* NaDyTi₂O₆ in Pmc2₁, #26: a fit to the RPA's screening (on r²SCAN's bands) inverse range of the screening 1.41 Å⁻¹
* scandium oxyiodide in Pmmn, #59: a fit to the RPA's screening (on r²SCAN's bands) inverse range of the screening 1.26 Å⁻¹
* Cs₂AgYF₆ in Fm3̄m, #225: a fit to the RPA's screening (on r²SCAN's bands) inverse range of the screening 1.36 Å⁻¹
* LiMgCd3P3 in Cm: a fit to the RPA's screening (on r²SCAN's bands) inverse range of the screening 1.20 Å⁻¹
* BaHgSiTe₄ in I4̄, #82: a fit to the RPA's screening (on r²SCAN's bands) inverse range of the screening 1.15 Å⁻¹
* Na₂GeSe₃ in Cmc2₁, #36: a fit to the RPA's screening (on r²SCAN's bands) inverse range of the screening 1.09 Å⁻¹
* LiBaLaCl6 in P3: a fit to the RPA's screening (on r²SCAN's bands) inverse range of the screening 1.31 Å⁻¹
* SrCdO₂ in R3̄m, #166: a fit to the RPA's screening (on r²SCAN's bands) inverse range of the screening 1.42 Å⁻¹
* SbPI₆ in R3, #146: a fit to the RPA's screening (on r²SCAN's bands) inverse range of the screening 1.13 Å⁻¹
* ordered Ag₂Se₀.₅S₀.₅ in Amm2, #38: a fit to the RPA's screening (on r²SCAN's bands) inverse range of the screening 1.26 Å⁻¹
* orthorhombic lead chloride: a fit to the RPA's screening (on r²SCAN's bands) inverse range of the screening 1.25 Å⁻¹
* zinc phosphorus triselenide in P3̄1m, #162: a fit to the RPA's screening (on r²SCAN's bands) inverse range of the screening 1.24 Å⁻¹
* weberite-type La₃TaO₇ in Cmcm, #63: a fit to the RPA's screening (on r²SCAN's bands) inverse range of the screening 1.40 Å⁻¹
* InGaTeO6 in P312: a fit to the RPA's screening (on r²SCAN's bands) inverse range of the screening 1.46 Å⁻¹
* K₃Pb₂Sn₄H₃ in P31m, #157: a fit to the RPA's screening (on r²SCAN's bands) inverse range of the screening 1.06 Å⁻¹
* alpha-mercuric iodide: a fit to the RPA's screening (on r²SCAN's bands) inverse range of the screening 1.13 Å⁻¹